formula	symmetry	method	mean distance from the Ti site to its 3 nearest neighbours [Å]
F2 Fe1 Se2 Ti1	Pm	rev-vdW-DF2	1.996